First-principles data

Within LAK on r2SCAN geometries, InGaZnO4 in the R3m structure with 2.78% H occupancy of the O positions (dopant density 1.4×10²¹ cm⁻³) (crystal with Ga and Zn in separate layers, periodic array of neutral dopants, site beside 1 Ga and 3 Zn, at the undoped r2SCAN lattice, site symmetry m, no spin-orbit coupling) (remark: not checked against measurements) is found to have a Fermi energy above the conduction band edge for jellium doping of the pure host to the same electron density of 1.312 eV.
Within RPA@PBEsol//r2SCAN+rVV10, aniline adsorbed on bare monoclinic HfO2(001) (adsorbed without dissociation, 0.95/nm²) (remark: not checked against measurements; the surface is metastable, as it has a lower form) is found to have an adsorption energy, negative when adsorption is favourable of -1.56 eV.
A Ga atom (neighbours O at 1.81, 1.81, 1.83 and 1.94 Å; nearest metal Zn at 2.79 Å; 2.73 Å from the defect) at an O vacancy (charge +2; the missing O was bonded to 2 Ga and 1 Zn; nearest metals Zn at 1.6 Å, Ga at 2.4 Å, Ga at 2.7 Å, Zn at 3.5 Å and Ga at 3.5 Å) in amorphous In-Ga-Zn oxide (In:Ga:Zn = 2:3:1) was studied in r2SCAN ΔSCF (remark: not checked against measurements; a learned potential made the glass; without the cell's charged background, about 0.2 eV higher per unit of positive charge), where its ΔEB(Ga 2p) with respect to the pristine-film Ga average equals 0.24 eV.
Within PBEsol + Landauer transport, the Σ39 (752)[-111] symmetric tilt grain boundary in bcc Ta (remark: the same calculation in r2SCAN missed its lab check) is found to have a resistance–area product (RA) of 0.696 fΩ m², an average reflection probability R of 55.2 % and a G/A (Landauer) of 0.7926 ×10¹⁵ S/m².
Aluminum diffusing by the vacancy mechanism in Os (space group P63/mmc, #194) (occupying the Os lattice site, associated with a missing Os atom) was studied in RPBE on r2SCAN geometries (remark: not checked against measurements), where its activation energy for migration within the (001) plane equals 2.85 eV, its upper bound on the barrier to 3D long-range migration, Em equals 2.92 eV, its energy of the highest solute–vacancy exchange transition state above the lowest-energy solute–vacancy pair equals 0.83 eV and its vacancy–solute binding energy, positive for attraction equals 0.36 eV.
Within DFT-r2SCAN, a complex of a nitrogen vacancy defect and germanium on the silicon site (VN–GeSi) in beta-Si3N4 (space group P63/m, #176) (defect charge -1, N site with CN = 3, host d(N–Si) = 1.73–1.74 Å) (remark: the vacancy's electrons may be shared out unevenly) is found to have a QTAIM charge of a single Si atom 2.0 Å away from the defect centre of 2.37 e, a QTAIM charge of a single Si atom 2.3 Å away from the defect centre of 2.08 e, an average partial charge from Bader analysis of 2 nitrogen atoms 2.3 Å away from the defect center of -2.13 e, a QTAIM charge of a single N atom 2.4 Å away from the defect centre of -2.15 e, a QTAIM charge of a single N atom 2.7 Å away from the defect centre of -2.29 e and a QTAIM charge of a single N atom 2.9 Å away from the defect centre of -2.31 e.
the sublimation 1/2 Ga2(C7H8NO)2(Me)4(s) → GaC9H14NO(g) (C7H8NO has SMILES CC([O-])c1ccccn1) (crystalline molecular solid, P2/c symmetry, primitive-cell Z = 2) was studied in rev-vdW-DF2 (remark: this method missed its lab check on differences between like compounds; this functional's sublimation energies depend on the pseudopotentials), where its static-lattice sublimation energy equals 117.0 kJ mol⁻¹ and its ΔH_sub(298 K) estimated as ΔE_static − 2RT equals 112.1 kJ mol⁻¹.
Within r2SCAN+rVV10, Mg-doped rutile TiO2 with 1 Mg replacing Ti and 1 O vacancy per 8 formula units (most energetically favorable configuration examined, (101) film epitaxially constrained to the SnO2 lattice, symmetry P1) (remark: not checked against measurements; for one orientation of the dopants) is found to have a Ti effective coordination number of 5, a Δr_max(Ti) from the ideal site of 0.45 Å and a Δr_max(O) from the ideal site of 0.20 Å.
the gas-phase reaction Si(nBu)F3 → SiHF3 + C4H8 (C4H8: 1-butene) was studied in ωB97M-V//PBE0-D3(BJ) (remark: not checked against measurements), where its enthalpy of reaction at 298 K equals 137.0 kJ mol⁻¹, its reaction free energy at 298 K and 1 bar equals 89 kJ mol⁻¹, its reaction free energy at 500 K and 1 bar equals 53 kJ mol⁻¹ and its reaction free energy at 700 K and 1 bar equals 18 kJ mol⁻¹.
gaseous MoO (name: molybdenum monoxide) was studied in r2SCAN-D4//ωB97X-D3(BJ) (remark: not checked against measurements; a ground state's spin is unsure), where its adiabatic electron affinity (AEA) equals 0.88 eV and its first VDE of the corresponding monoanion equals 0.87 eV.
Within HSE06 on r2SCAN geometries, an O atom (bonded to 3 In and 1 Zn; 3.63 Å from the defect) at an O vacancy holding two H (charge +2; as one H on metal and a hydroxyl; the missing O was bonded to 4 In and 1 Zn; nearest metals Zn at 2.0 Å, In at 2.3 Å, In at 2.6 Å, In at 2.7 Å and In at 2.8 Å) in a-In-Zn-O (cation ratio In:Zn = 5:1) (remark: such values missed their lab check; a learned potential made the glass) is found to have a ¹⁷O quadrupole coupling constant (C_Q) of -2.90 MHz.
Within DFT-r2SCAN, a free-standing 1.8 nm thick (111) film of RhAl (space group Pm-3m, #221) (21-layer slab, Al-terminated on both sides) (remark: not checked against measurements) is found to have an energy ΔE above the bulk crystal at T = 0 K with Al metal as the reservoir for atoms in excess of stoichiometry of 0.147 eV per atom and a nominal-area surface energy γ (0 K, excess atoms at the chemical potential of bulk Al metal) of 1.61 J/m2.
Within rev-vdW-DF2, an adlayer of tmeda on Co/Si-terminated CoSi2(110) (1.62 nm² cell, tmeda: tetramethylethylenediamine) is found to have an eΦ at an adsorbate coverage of 0.6 per nm² of 3.91 eV, a Δq_Bader per adsorbate (mean, negative for electron gain) at 0.6 nm⁻² of 0.13 e, an eΦ at an adsorbate coverage of 1.2 per nm² of 3.22 eV, a Δq_Bader per adsorbate (mean, negative for electron gain) at 1.2 nm⁻² of 0.05 e, an eΦ at an adsorbate coverage of 1.9 per nm² of 3.40 eV and a Δq_Bader per adsorbate (mean, negative for electron gain) at 1.9 nm⁻² of 0.02 e.
Within DFT-r2SCAN, an O atom (bonded to 1 In and 3 Ga; 2.47 Å from the defect) at an O vacancy (charge 0; the missing O was bonded to 1 In and 3 Ga; nearest metals In at 1.8 Å, Ga at 1.9 Å, Ga at 2.3 Å, Ga at 2.3 Å and Ga at 3.2 Å) in amorphous In-Ga oxide (In:Ga = 1:2) (remark: not checked against measurements; a learned potential made the glass; with the core hole its sign may differ) is found to have an initial-state oxygen 1s core-electron binding energy minus its mean value in the film without defects of 0.25 eV and an O 1s BE shift (initial state only, same atom, defective minus pristine) of 0.33 eV.
a-In-Ga-Zn-O (In:Ga:Zn = 5:1:6) containing an O_i defect (at a site where it rests at charge 0 as a peroxide ion, with O bonded to Zn at 2.00 Å, In at 2.18 Å, and O bonded to Zn at 2.05 Å, In at 2.20 Å, In at 2.34 Å) was studied in HSE06 (relaxed in HSE06) (remark: a learned potential made the glass; not checked against measurements, and a related check on crystals missed; the RPA puts such levels lower in energy; one site in one model; includes a lasting rearrangement of the glass), where its (0/2-) charge transition level below the CBM equals 0.95 eV.
Within r2SCAN+rVV10, atomic O adsorbed on bare Ru(0001) (coverage 0.99 per nm²) (remark: this method missed its lab check) is found to have an adsorption energy, negative when adsorption is favourable of -6.00 eV and an E(adsorbate/surface) − E(surface) − ½E(O2) of -3.17 eV.
A complex of a hydrogen interstitial defect and nitrogen on the oxygen site (H(i)–N(O)) in alpha-quartz SiO2 (charge +1, C1 symmetry, local vibrational mode: the only one, mainly a stretch of N-H) was studied in DFT-r2SCAN, where its harmonic frequency equals 3329 1/cm, its harmonic frequency with the defect's H replaced by D equals 2433 1/cm and its harmonic vibrational frequency with the defect's ¹⁴N replaced by ¹⁵N equals 3322 1/cm.
A random atom in amorphous InGaZnO4 with a low mass density of 5.24 g cm⁻³ (non-defective) was studied in HSE06 ΔSCF on r2SCAN geometries (remark: not checked against measurements; a learned potential made the glass), where its mean O 1s core-level binding-energy shift over 64 sites (relative to the O mean in the defect-free film) equals 0.03 eV, its O 1s core-level binding energy shift relative to the O average in the defect-free film (minimum over 64 sites) equals -0.81 eV, its O 1s core-level binding energy shift relative to the O average in the defect-free film (maximum over 64 sites) equals 0.85 eV, its 1σ spread of the O 1s core-level binding-energy shift over 64 sites equals 0.42 eV, its relative O 1s binding energy (O mean in the defect-free film set to zero), mean across the 6 sites with 2 Ga + 1 Zn coordination equals 0.19 eV and its mean O 1s core-level binding-energy shift over the 3 sites bonded to 3 Ga (relative to the O mean in the defect-free film) equals 0.60 eV.
Cl segregated to the coincidence interface between Mo(110) and N-terminated wurtzite AlN(000-1) (one solute per 0.84 nm² of interface, lattice-matched at 6:5 surface cells with a 19.5° twist, mismatch strain of 1.4% and -0.6% taken up by AlN) was studied in RPBE (remark: the same calculation in r2SCAN missed its lab check; an idealized interface, with no sites tried inside the AlN), where its Rice-Wang embrittlement energy per solute atom, signed negative for embrittlers and positive for cohesion enhancers, solute ending up on the Mo fracture surface equals -3.34 eV.
the reaction CH2CHCH2* → CH2CCH2* + H* on Ir(111) was studied in optB88-vdW//rev-vdW-DF2 (remark: not checked against measurements), where its energy of reaction with all species adsorbed separately equals 0.02 eV.
the MoCl4···CH3CH(CH3)OH reactant complex on the gas-phase protonolysis pathway to Mo(CH3CH(CH3)O)Cl3 + HCl (in the S = 1 spin state) was studied in ωB97X-D3(BJ), where its entropy difference ΔS vs. free reactants (298 K, 1 bar) equals -159.5 J/(mol K), its sum of Hirshfeld atomic charges Σq over the fragment from reactant 1 equals -0.20 e and its net spin population on the first reactant fragment equals 1.96.
L12 ZrIr3 was studied in r2SCAN + Boltzmann transport with electron-phonon scattering (remark: this method missed its lab check on Hall coefficients for a constant mean free path), where its ordinary RH (295 K, B → 0) equals 3.76 ×10⁻¹⁰ m³/C and its 295 K carrier Hall mobility (phonon scattering only) equals 41 cm² V⁻¹ s⁻¹.
Within r2SCAN+rVV10//rev-vdW-DF2, Ni(CH2CHCH2) adsorbed on Al/Ni-terminated NiAl(110) precovered with 12.8 Al per nm² (0.94 nm² cell) (remark: the same calculation in rev-vdW-DF2 missed its lab check on clean surfaces; it binds differently on the clean surface) is found to have a change in adsorbate binding energy from the clean surface (positive = weakened, negative = strengthened) of -1.45 eV.
The etch step (*Ge)(*GeH)2GeH + NH3(g) → (*Ge)(*GeH)GeH(NH2) + *GeH2 (NH3 breaking the Ge-Ge chain bond) on Ge(110), with one H on each top Ge atom (1.36 nm² cell) was studied in RPBE//r2SCAN+rVV10 (remark: r2SCAN+rVV10 missed its lab check on barriers), where its Ea (from the adsorbed state) equals 2.23 eV, its transition-state energy relative to the separated reactants equals 2.28 eV, its Ea (reverse) equals 0.53 eV and its overall energy barrier (largest rise from any state to a later one) equals 2.28 eV.